Within DFT (r2SCAN), cubic indium germanate [Fd-3m, No. 227] is found to have a maximum directional lattice thermal conductivity at room temperature from the Boltzmann transport equation with r2SCAN of 2.66 W m⁻¹ K⁻¹.

As measured, CaTiO3 (Pnma) has an electronic permittivity of 6 (300 K). Within r²SCAN with independent particles and HSE06's gap, tetragonal calcium titanate (gap: HSE06, wavelength: 589, thickness: 500) is found to have a difference in optical absorption threshold between polarizations of 0.07 eV, an α(589 nm) of 0.00 per μm, a maximum theoretical power conversion efficiency (PCE) of a solar absorber layer 500 nm thick of 0.0 %, an ion-clamped dielectric constant within the independent-particle approximation (IPA) of 4.97 and an Abbe number of 19.3.

Within DFT (r2SCAN), the (332) surface of tetragonal intermetallic Nb8Ru [I4/mmm, No. 139] is found to have an E_vac − EF of 3.76 eV.

Measurements on BaMg2Bi2 (P-3m1) find a density of 5.95 g/cm³ (Al2CaSi2 type, X-ray density). Within r²SCAN+rVV10, trigonal intermetallic BaMg2Bi2 [P-3m1, No. 164] is found to have a density of 5.93 g cm⁻³, a ΔE vs. competing phases of -98 meV/atom and a cohesive energy per atom of 2.98 eV/atom.

Within DFT (r²SCAN), Mn3Nb6O11 [P-3m1] (start: r²SCAN) is found to have an energy gap Eg of the r²SCAN calculation used as input to G₀W₀ of 0.59 eV.

Within r²SCAN with independent particles and HSE06's gap, where absorption reaches 1 per μm, orthorhombic lead protactinium oxide Pb2Pa2O7 [Cmmm, No. 65] (gap: HSE06, wavelength: 589, thickness: 500) (remark: by direct transitions alone, 0.89 eV above the indirect gap) is found to have an optical absorption edge taken at α = 1 μm⁻¹ of 4.10 eV.

monoclinic KBaBAs2O8 [Cc, No. 9] was studied in DFT (r2SCAN), where its modulus of rigidity (G) equals 26 GPa and its Young's modulus of elasticity equals 68 GPa.

monoclinic HgHS [P21/c, No. 14] was studied in hybrid DFT (HSE06), where its theoretical minimum vertical gap between the valence and conduction bands equals 2.52 eV.

Within hybrid DFT (HSE06), KLiZnO2 [C2/m] is found to have a theoretical energy gap of 3.90 eV.

tetragonal AgIn2SbTe2 [I-4m2, No. 119] was studied in DFT (r2SCAN), where its average volume per atom equals 34.5 Å^3/atom.

In the lab, CaAl2O4 (P21/c) shows a size of the birefringence of 0.02 (single crystal, at 589 nm) and a refractive index of 1.643 (at 589 nm). dmitryivanovite (monocalcium aluminate) was studied in r²SCAN, of the electrons alone, at long wavelengths, where its birefringence equals 0.026 and its optical index n equals 1.678.

Within DFT (r2SCAN), PrCoSb2 [P4/nmm] (remark: 4f moments left out) is found to have a total magnetic moment per atom of 0.00 μB per atom.

Within hybrid DFT (HSE06), Mg3HgTe4 [P-43m] is found to have a HSE06 BTE lattice thermal conductivity κL in the best-conducting direction at room temperature of 3.01 W m⁻¹ K⁻¹.

trigonal K3DySb2O6 [P-3m1, No. 164] was studied in a model fitted to full electron-phonon transport (PBEsol, on bands fitted to HSE06's), where its optimal orientation-averaged n-type S²σ from a model fitted to full e-ph matrix elements equals 3.1 μW/(cm K²).

orthorhombic calcium indium oxide Ca3In2O6 [Pbam, No. 55] was studied in hybrid DFT (HSE06), where its theoretical energy gap equals 3.33 eV.

Within r²SCAN+DMFT at 600 K with no U on the anions, paramagnetic, from the conductivity under 0.5 eV, cubic Ti3ON3 [I-43m, No. 217] is found to have a ħω_p (DMFT, σ(ω) integrated from 0 to 0.5 eV) of 2.54 eV.

Within r²SCAN, on the structure from HSE06, tetragonal Ga2GeSe [I-42d, No. 122] is found to have an ε∞ (r2SCAN) of 12.51.

Within r²SCAN+rVV10, harmonic, rhombohedral Sc3SbTe2 [R-3m, No. 166] (element: Te) is found to have a r2SCAN frequency of the lowest optical mode at Γ (negative values denote imaginary frequencies) of 98 1/cm, an ω_max(Γ) (r2SCAN, no LO-TO splitting) of 230 1/cm, a softest cell-doubling zone-boundary phonon in r2SCAN (imaginary frequencies given as negative) of 53 1/cm, a r2SCAN most negative phonon frequency (0 if no imaginary modes) of 0 1/cm, a maximum phonon wavenumber at the r2SCAN level of 230 1/cm and an average phonon frequency (r2SCAN) of 149 1/cm.

Within r²SCAN+rVV10, hexagonal Ra3Sr3Sb2N2 [P63/mmc, No. 194] is found to have a density of 6.41 g cm⁻³, a ΔE vs. competing phases of 37 meV/atom and a cohesive energy per atom of 3.62 eV/atom.

As measured, Bi2TeSe2 (R-3m) has a formation enthalpy of -128 kJ/mol, or -0.265 eV/atom. Within r²SCAN+D4, skippenite (Bi2TeSe2) is found to have an E_form of -0.35 eV/atom.

Within DFT (r2SCAN), the (010) surface of monoclinic Bi5O2S5 [C2/m, No. 12] is found to have a surface formation energy of 0.23 J/m2.

Within evGW0, chalcopyrite GaAlAs2 [I-42d] is found to have a theoretical energy gap of 2.36 eV.

Within r²SCAN+rVV10, the (100) surface of monoclinic hafnium nickel arsenide Hf2NiAs [P21/m, No. 11] (non-spin-polarized) is found to have a surface formation energy of 2.11 J/m2.

cubic intermetallic CePt3 [Pm-3m, No. 221] was studied in DFT (r2SCAN), where its B0 equals 188 GPa.